Relaxed structures from a DFT study of N on C's site at the 90° Shockley partial in C (Fd-3m)

They can include metastable forms and reference structures, such as a clean host or a free molecule. Learned potentials proposed many of the starting structures, and made any amorphous part.

The defect in the dipole's cell (C575N, charge +1), relaxed in r2SCAN:
576
Lattice="12.3639 -12.4029 0.0097 13.8274 12.4029 -0.0127 0 0 10.0687" pbc="T T T"
C 12.92 -10.569 0.016
C 14.334 -10.036 0.017
C 9.906 -8.521 0.012
C 14.275 -8.493 0.012
C 11.36 -7.994 0.012
C 15.7 -7.961 0.009
C 6.918 -6.462 0.012
C 11.337 -6.44 0.01
C 15.688 -6.434 0.008
C 8.393 -5.926 0.004
C 12.798 -5.925 0.009
C 12.819 -4.379 0.008
C 17.147 -4.409 0.007
C 14.286 -3.872 0.006
C 18.595 -3.925 0.018
C 5.401 -3.849 0.004
C 9.897 -3.842 0.006
C 18.631 -2.395 0.027
C 9.961 -2.288 0.008
C 14.356 -2.329 0.005
C 2.359 -1.815 0.015
C 11.479 -1.789 0.007
C 2.194 -0.248 0.033
C 11.631 -0.244 0.017
C 0.704 0.264 0.015
C 4.979 0.317 0.046
C 13.119 0.26 0.003
C 13.256 1.806 0.005
C 22.363 1.797 0.007
C 4.832 1.892 0.007
C 8.998 1.929 0.018
C 19.255 2.23 0.034
C 14.746 2.313 0.001
C 23.807 2.325 0.004
C 10.432 2.377 0.006
C 19.265 3.815 0.015
C 10.487 3.902 0.005
C 14.818 3.858 0.002
C 11.934 4.395 0.003
C 16.302 4.364 0.003
C 20.753 4.351 0.006
C 7.638 5.947 -0.002
C 11.956 5.926 0.002
C 16.319 5.921 0.002
C 9.08 6.436 0.011
C 13.401 6.439 0
C 17.788 6.442 0.003
C 9.075 7.946 0.024
C 13.383 7.981 -0.002
C 17.767 8.009 -0.002
C 10.501 8.46 -0.003
C 14.821 8.504 -0.002
C 14.756 10.051 -0.002
C 11.854 10.536 -0.011
C 20.075 -1.935 0.114
C 8.777 0.447 0.174
C 20.404 -0.454 0.405
C 7.273 0.458 0.843
C 21.891 -0.448 1.088
C 6.946 1.944 1.139
C 7.662 -3.814 1.234
C 7.674 -2.233 1.204
C 9.264 -1.74 1.25
C 18.101 -0.321 1.232
C 15.299 0.241 1.24
C 24.729 0.248 1.25
C 8.327 2.475 1.248
C 5.481 4.459 1.231
C 10.744 -10.587 1.272
C 12.172 -10.051 1.272
C 12.105 -8.505 1.271
C 16.424 -8.469 1.261
C 9.146 -8.026 1.271
C 13.542 -7.982 1.27
C 9.127 -6.449 1.266
C 13.524 -6.439 1.268
C 17.842 -6.438 1.255
C 19.285 -5.955 1.265
C 6.178 -5.939 1.27
C 10.602 -5.926 1.268
C 14.97 -5.925 1.266
C 19.291 -4.455 1.277
C 10.618 -4.365 1.267
C 14.992 -4.39 1.265
C 6.169 -4.347 1.26
C 20.723 -3.967 1.313
C 12.104 -3.86 1.267
C 16.445 -3.893 1.264
C 16.506 -2.356 1.261
C 3.129 -2.322 1.275
C 12.173 -2.313 1.268
C 17.957 -1.88 1.269
C 22.12 -1.944 1.259
C 4.589 -1.761 1.283
C 13.664 -1.807 1.263
C 13.801 -0.263 1.256
C 4.435 -0.199 1.343
C 9.517 -0.19 1.312
C 2.889 0.293 1.304
C 10.976 0.282 1.283
C 19.898 1.695 1.334
C 11.103 1.832 1.269
C 15.45 1.784 1.254
C 2.71 1.855 1.269
C 21.529 2.209 1.275
C 12.568 2.329 1.265
C 16.978 2.277 1.255
C 4.099 2.404 1.259
C 17.032 3.835 1.26
C 21.492 3.821 1.259
C 12.638 3.871 1.262
C 8.347 3.96 1.258
C 18.527 4.338 1.274
C 9.785 4.425 1.262
C 14.104 4.379 1.261
C 9.8 5.936 1.267
C 14.126 5.924 1.26
C 18.533 5.924 1.264
C 11.237 6.439 1.262
C 15.586 6.44 1.259
C 11.224 7.966 1.261
C 15.566 7.994 1.258
C 12.648 8.491 1.257
C 17.02 8.527 1.258
C 12.59 10.032 1.254
C 14.001 10.565 1.254
C 13.851 12.134 1.251
C 20.717 -2.469 1.351
C 19.554 0.157 1.471
C 7.371 -0.158 2.317
C 22.497 0.202 2.44
C 6.205 2.47 2.435
C 12.922 -10.568 2.531
C 14.334 -10.035 2.534
C 9.904 -8.527 2.528
C 14.275 -8.494 2.528
C 11.359 -7.995 2.528
C 15.7 -7.968 2.525
C 6.918 -6.465 2.527
C 11.338 -6.441 2.526
C 15.686 -6.442 2.523
C 8.391 -5.924 2.521
C 12.798 -5.926 2.526
C 17.123 -5.938 2.518
C 12.819 -4.38 2.525
C 17.138 -4.427 2.523
C 8.395 -4.339 2.512
C 18.576 -3.962 2.528
C 14.286 -3.873 2.523
C 5.432 -3.819 2.524
C 9.891 -3.836 2.526
C 18.595 -2.477 2.537
C 22.826 -2.405 2.528
C 9.944 -2.277 2.53
C 14.355 -2.331 2.52
C 5.39 -2.22 2.515
C 2.35 -1.817 2.528
C 11.473 -1.786 2.532
C 15.82 -1.833 2.517
C 7.021 -1.698 2.451
C 15.948 -0.284 2.502
C 24.036 -0.297 2.483
C 2.186 -0.247 2.537
C 11.625 -0.243 2.546
C 17.407 0.189 2.474
C 0.705 0.265 2.521
C 13.123 0.262 2.53
C 17.658 1.738 2.536
C 13.259 1.806 2.523
C 22.338 1.761 2.505
C 4.807 1.942 2.526
C 8.967 1.878 2.517
C 14.75 2.312 2.518
C 23.796 2.322 2.512
C 10.417 2.354 2.524
C 10.478 3.891 2.521
C 14.82 3.859 2.518
C 6.202 3.966 2.472
C 20.754 4.345 2.526
C 11.931 4.388 2.52
C 16.305 4.364 2.518
C 7.632 4.454 2.509
C 11.953 5.923 2.52
C 16.322 5.925 2.517
C 7.639 5.954 2.52
C 9.082 6.437 2.531
C 13.399 6.437 2.518
C 17.796 6.449 2.52
C 9.079 7.942 2.545
C 13.382 7.98 2.516
C 17.778 8.026 2.515
C 10.5 8.467 2.524
C 14.819 8.503 2.515
C 14.752 10.049 2.513
C 11.851 10.545 2.509
C 19.976 -1.946 2.648
C 8.824 0.318 2.553
C 19.248 2.232 2.583
C 19.261 3.813 2.551
C 5.028 0.445 2.697
C 19.65 -0.46 2.944
C 6.52 0.453 3.376
C 18.146 -0.448 3.612
C 21.942 -0.321 3.737
C 6.848 1.933 3.671
C 10.738 -10.589 3.784
C 12.169 -10.053 3.788
C 12.103 -8.506 3.787
C 16.422 -8.464 3.788
C 9.156 -8.009 3.787
C 13.541 -7.983 3.787
C 9.135 -6.443 3.782
C 13.523 -6.441 3.785
C 17.843 -6.438 3.774
C 6.177 -5.941 3.786
C 10.605 -5.922 3.784
C 14.968 -5.928 3.783
C 19.285 -5.949 3.788
C 6.169 -4.351 3.779
C 10.621 -4.365 3.783
C 14.989 -4.396 3.782
C 19.292 -4.446 3.796
C 20.726 -3.959 3.819
C 12.106 -3.86 3.783
C 16.437 -3.903 3.781
C 7.657 -3.815 3.77
C 16.491 -2.378 3.779
C 3.119 -2.33 3.781
C 12.177 -2.314 3.784
C 7.666 -2.23 3.752
C 17.925 -1.931 3.768
C 22.091 -1.895 3.779
C 4.556 -1.763 3.779
C 13.667 -1.807 3.78
C 9.226 -1.74 3.809
C 13.805 -0.262 3.782
C 4.285 -0.192 3.84
C 15.293 0.243 3.769
C 24.731 0.247 3.754
C 2.838 0.287 3.806
C 10.927 0.289 3.818
C 11.094 1.832 3.788
C 15.444 1.788 3.779
C 2.705 1.859 3.786
C 12.567 2.327 3.781
C 16.963 2.287 3.778
C 21.581 2.291 3.793
C 4.098 2.419 3.786
C 8.291 2.394 3.759
C 17.026 3.841 3.78
C 21.523 3.847 3.782
C 8.329 3.923 3.767
C 12.637 3.871 3.779
C 18.523 4.348 3.792
C 9.776 4.407 3.779
C 14.104 4.378 3.777
C 5.484 4.455 3.752
C 9.794 5.927 3.784
C 14.126 5.923 3.776
C 18.531 5.926 3.781
C 11.235 6.433 3.778
C 15.585 6.438 3.776
C 11.224 7.959 3.777
C 15.564 7.991 3.773
C 12.648 8.49 3.773
C 17.015 8.522 3.773
C 12.592 10.034 3.77
C 14.004 10.567 3.77
C 13.856 12.136 3.76
C 20.716 -2.453 3.852
C 9.371 -0.194 3.858
C 20.127 1.723 3.857
C 20.495 0.177 3.989
C 6.427 -0.178 4.831
C 9.908 -8.523 5.047
C 14.275 -8.492 5.047
C 11.36 -7.992 5.046
C 15.7 -7.961 5.043
C 6.919 -6.463 5.046
C 11.338 -6.439 5.044
C 15.688 -6.434 5.042
C 8.393 -5.927 5.038
C 12.798 -5.924 5.044
C 17.129 -5.929 5.036
C 12.819 -4.379 5.043
C 17.147 -4.409 5.041
C 8.4 -4.349 5.028
C 14.286 -3.872 5.041
C 5.401 -3.849 5.038
C 9.897 -3.842 5.04
C 22.826 -2.421 5.033
C 5.342 -2.292 5.028
C 9.961 -2.288 5.042
C 14.357 -2.329 5.039
C 2.359 -1.814 5.05
C 11.479 -1.789 5.041
C 15.829 -1.833 5.032
C 6.796 -1.724 4.963
C 15.997 -0.291 5.002
C 24.084 -0.289 5.014
C 17.553 0.193 4.963
C 22.639 0.192 4.979
C 0.703 0.265 5.05
C 13.119 0.26 5.038
C 17.698 1.739 5.011
C 13.256 1.806 5.04
C 22.368 1.761 5.041
C 4.832 1.892 5.041
C 14.747 2.313 5.036
C 23.805 2.33 5.039
C 10.432 2.377 5.041
C 6.206 2.45 4.968
C 19.266 3.814 5.05
C 10.487 3.902 5.039
C 14.818 3.858 5.037
C 6.197 3.956 5.001
C 20.754 4.35 5.04
C 7.631 4.444 5.023
C 11.934 4.395 5.037
C 16.302 4.364 5.037
C 7.638 5.947 5.032
C 11.956 5.926 5.037
C 16.319 5.921 5.036
C 9.08 6.436 5.045
C 13.401 6.44 5.035
C 17.788 6.442 5.038
C 13.383 7.981 5.033
C 17.767 8.009 5.033
C 10.501 8.462 5.031
C 14.821 8.505 5.033
C 14.756 10.052 5.032
C 11.854 10.542 5.024
C 12.92 -10.568 5.05
C 14.333 -10.036 5.051
C 18.594 -3.925 5.053
C 18.632 -2.396 5.061
C 20.074 -1.935 5.149
C 2.193 -0.247 5.067
C 11.632 -0.244 5.051
C 4.978 0.317 5.081
C 8.998 1.929 5.052
C 19.256 2.229 5.068
C 9.076 7.945 5.058
C 8.777 0.447 5.208
C 20.403 -0.456 5.443
C 7.273 0.458 5.877
C 21.894 -0.451 6.122
C 7.674 -2.233 6.238
C 6.946 1.944 6.173
C 10.747 -10.586 6.303
C 12.172 -10.051 6.307
C 12.105 -8.504 6.304
C 16.423 -8.47 6.296
C 9.146 -8.026 6.304
C 13.543 -7.981 6.304
C 9.128 -6.449 6.3
C 13.524 -6.439 6.302
C 17.841 -6.439 6.289
C 19.284 -5.956 6.3
C 6.178 -5.939 6.304
C 10.602 -5.926 6.302
C 14.971 -5.924 6.3
C 19.291 -4.457 6.311
C 10.618 -4.365 6.301
C 14.993 -4.39 6.299
C 6.169 -4.348 6.294
C 20.721 -3.969 6.347
C 12.104 -3.86 6.302
C 16.445 -3.893 6.298
C 7.662 -3.814 6.268
C 16.506 -2.355 6.296
C 3.129 -2.321 6.309
C 12.173 -2.313 6.302
C 17.957 -1.88 6.303
C 22.116 -1.945 6.293
C 4.588 -1.761 6.317
C 13.664 -1.807 6.297
C 9.264 -1.74 6.284
C 13.801 -0.263 6.29
C 18.1 -0.32 6.267
C 9.517 -0.19 6.346
C 15.299 0.241 6.274
C 24.737 0.246 6.281
C 2.888 0.293 6.339
C 10.976 0.282 6.317
C 11.103 1.832 6.303
C 15.451 1.784 6.288
C 2.71 1.855 6.303
C 21.532 2.219 6.304
C 12.568 2.329 6.299
C 16.979 2.277 6.289
C 4.099 2.403 6.294
C 8.327 2.475 6.283
C 17.032 3.835 6.294
C 21.492 3.818 6.296
C 12.638 3.871 6.297
C 8.347 3.96 6.292
C 18.528 4.338 6.308
C 9.785 4.425 6.297
C 14.104 4.379 6.295
C 5.481 4.459 6.265
C 9.8 5.936 6.302
C 14.126 5.924 6.294
C 18.533 5.923 6.298
C 11.237 6.44 6.296
C 15.586 6.441 6.293
C 11.224 7.966 6.295
C 15.566 7.994 6.292
C 12.648 8.491 6.291
C 17.02 8.527 6.293
C 12.59 10.032 6.284
C 14.001 10.566 6.288
C 13.851 12.137 6.289
C 20.718 -2.474 6.384
C 4.434 -0.199 6.378
C 19.902 1.697 6.368
C 19.554 0.158 6.502
C 7.371 -0.158 7.351
C 8.395 -4.339 7.546
C 5.39 -2.22 7.549
C 7.021 -1.698 7.485
C 15.949 -0.284 7.537
C 24.035 -0.296 7.515
C 17.408 0.189 7.509
C 22.497 0.203 7.481
C 22.338 1.762 7.535
C 23.796 2.323 7.543
C 6.205 2.47 7.47
C 6.202 3.966 7.507
C 7.632 4.454 7.543
C 13.382 7.98 7.549
C 17.778 8.026 7.549
C 14.819 8.503 7.549
C 14.752 10.049 7.546
C 11.85 10.544 7.539
C 12.922 -10.568 7.566
C 14.334 -10.035 7.569
C 9.904 -8.526 7.561
C 14.275 -8.494 7.563
C 11.359 -7.995 7.561
C 15.7 -7.968 7.559
C 6.918 -6.464 7.563
C 11.338 -6.441 7.56
C 15.686 -6.442 7.558
C 8.391 -5.924 7.555
C 12.798 -5.926 7.56
C 17.123 -5.938 7.552
C 12.819 -4.38 7.559
C 17.138 -4.427 7.557
C 18.577 -3.962 7.562
C 14.286 -3.873 7.557
C 5.432 -3.819 7.558
C 9.891 -3.836 7.56
C 18.596 -2.477 7.571
C 22.826 -2.405 7.558
C 9.944 -2.277 7.565
C 14.355 -2.331 7.555
C 2.35 -1.817 7.563
C 11.473 -1.786 7.566
C 15.82 -1.833 7.551
C 2.186 -0.247 7.573
C 11.625 -0.243 7.58
C 0.705 0.265 7.556
C 8.824 0.318 7.588
C 13.123 0.262 7.564
C 17.658 1.739 7.571
C 13.259 1.806 7.557
C 4.807 1.942 7.56
C 8.967 1.878 7.551
C 19.248 2.232 7.615
C 14.751 2.312 7.552
C 10.417 2.354 7.559
C 19.261 3.813 7.586
C 10.478 3.891 7.556
C 14.82 3.859 7.552
C 20.754 4.346 7.559
C 11.931 4.388 7.555
C 16.305 4.364 7.553
C 11.953 5.923 7.554
C 16.322 5.925 7.551
C 7.638 5.954 7.554
C 9.082 6.436 7.565
C 13.399 6.437 7.552
C 17.796 6.449 7.554
C 9.078 7.942 7.579
C 10.499 8.467 7.558
C 19.978 -1.947 7.679
C 5.028 0.445 7.732
C 19.656 -0.461 7.974
C 6.52 0.453 8.41
C 18.148 -0.447 8.648
C 6.849 1.933 8.705
C 10.736 -10.589 8.815
C 12.169 -10.054 8.822
C 12.103 -8.507 8.821
C 16.422 -8.464 8.823
C 9.156 -8.009 8.82
C 13.541 -7.983 8.821
C 9.135 -6.442 8.816
C 13.522 -6.441 8.819
C 17.843 -6.438 8.809
C 6.177 -5.94 8.82
C 10.605 -5.922 8.818
C 14.968 -5.928 8.817
C 19.285 -5.949 8.822
C 6.169 -4.351 8.814
C 10.621 -4.365 8.817
C 14.989 -4.396 8.817
C 19.292 -4.446 8.831
C 12.106 -3.86 8.817
C 16.437 -3.903 8.815
C 7.657 -3.815 8.804
C 16.491 -2.378 8.813
C 3.119 -2.331 8.815
C 12.177 -2.314 8.818
C 7.666 -2.23 8.786
C 17.926 -1.93 8.802
C 22.093 -1.897 8.814
C 4.557 -1.763 8.813
C 13.667 -1.807 8.815
C 9.226 -1.74 8.843
C 13.805 -0.262 8.817
C 21.936 -0.323 8.771
C 15.292 0.243 8.803
C 24.723 0.248 8.784
C 2.839 0.287 8.841
C 11.094 1.832 8.822
C 15.444 1.788 8.813
C 2.706 1.859 8.821
C 12.567 2.327 8.815
C 16.962 2.287 8.812
C 21.579 2.288 8.821
C 4.099 2.419 8.821
C 8.291 2.394 8.793
C 17.026 3.841 8.814
C 8.329 3.923 8.801
C 12.637 3.87 8.813
C 21.524 3.852 8.817
C 18.523 4.348 8.826
C 9.776 4.407 8.813
C 14.104 4.378 8.811
C 5.484 4.455 8.786
C 9.794 5.926 8.818
C 14.126 5.923 8.81
C 18.53 5.927 8.816
C 11.235 6.432 8.812
C 15.585 6.438 8.81
C 11.224 7.959 8.81
C 15.564 7.991 8.807
C 12.648 8.489 8.808
C 17.016 8.522 8.807
C 12.592 10.034 8.8
C 14.004 10.566 8.804
C 13.856 12.134 8.798
C 20.727 -3.959 8.853
C 20.716 -2.453 8.886
C 4.286 -0.192 8.875
C 9.371 -0.194 8.892
C 10.927 0.289 8.852
C 20.124 1.725 8.891
C 20.497 0.182 9.029
C 6.428 -0.178 9.865
C 6.796 -1.724 9.997
C 15.996 -0.291 10.037
C 24.096 -0.297 10.046
C 17.553 0.193 9.997
N 22.641 0.175 10.013
C 17.696 1.739 10.045
C 6.207 2.45 10.002
C 6.197 3.956 10.035
C 17.13 -5.928 10.07
C 8.4 -4.348 10.062
C 22.824 -2.421 10.067
C 5.342 -2.292 10.062
C 15.829 -1.833 10.066
C 7.631 4.444 10.058
